Computed values

formula  symmetry  experiment  functional  formation energy per atom [eV/atom]
SrNi3Ge2  #194  -  DFT-r2SCAN  -0.46
Ca2AsO3N  #62  -  DFT-r2SCAN  -2.09
Ca2NiCoSi4O12  #5  -  r2SCAN+U  -2.88
Ba12Ru3MoO28  #1  -  DFT-r2SCAN  -2.13
CdZn2S3  #36  -  r2SCAN+rVV10  -0.91
Mg2HgF6  #162  -  r2SCAN+rVV10  -3.11
HfSi6Te8  #148  -  r2SCAN+rVV10  0.00
CaNi3AgB  #191  -  r2SCAN+rVV10  -0.30
TbTaO4  I41/a  -  DFT-r2SCAN  -3.56
Sm4PdCu3  Pmm2  -  DFT-r2SCAN  -0.37
Ta2Nb3B6  #65  -  DFT-r2SCAN  -0.86
BaHf(BO3)2  #167  -  DFT-PBEsol  -3.02
CaHgO2  #166  -  DFT-HSE06  -1.77
monazite LaPO4  -  formation enthalpy = -1912.5 kJ/mol (monoclinic, 298 K)  DFT-HSE06  -3.19
PrRh2P2  #129  -  DFT-r2SCAN  -1.20
KInTe2  #140  -  DFT-r2SCAN  -0.89